ωB97X-D3(BJ) gives an intermediate along the gas-phase ligand metathesis RhCl3 + Al(N(CH3)2)3 → Rh(N(CH3)2)Cl2 + Al(N(CH3)2)2Cl (total spin 0, having both the existing and the new bonds) an aluminum–chlorine distance for the bond that the reaction forms of 2.22 Å and an Al-Cl Mayer bond order (bond formed by the reaction) of 0.81. ωB97X-D3(BJ) predicts that an intermediate of the gas-phase ligand exchange RuHCl(CO)3 + AlH3 → RuH2(CO)3 + AlH2Cl (singlet, with both the old and the new bonds) has an aluminum–chlorine distance for the bond that the reaction forms of 2.22 Å and an Al-Cl Mayer bond order (bond formed by the reaction) of 0.75. ωB97X-D3(BJ) gives the transition state of the gas-phase ligand exchange Sn(CH3)2Cl2 + Al(CH3)3 → Sn(CH3)3Cl + Al(CH3)2Cl (singlet path) a length of the forming Al–Cl bond of 2.37 Å and a MBO of the forming Al–Cl bond of 0.49. ωB97X-D3(BJ) gives the initial complex of WH(O)Cl3 with AlH3 on the gas-phase ligand-exchange pathway to WH2(O)Cl2 + AlH2Cl (singlet state) an aluminum–chlorine distance for the bond that the reaction forms of 3.56 Å and an Al-Cl Mayer bond order (bond formed by the reaction) of 0.00. ωB97X-D3(BJ) predicts that an intermediate of the gas-phase ligand exchange MoOCl3 + Al(N(CH3)2)3 → MoO(N(CH3)2)Cl2 + Al(N(CH3)2)2Cl (doublet, with both the old and the new bonds) has an aluminum–chlorine distance for the bond that the reaction forms of 2.28 Å and an Al-Cl Mayer bond order (bond formed by the reaction) of 0.61.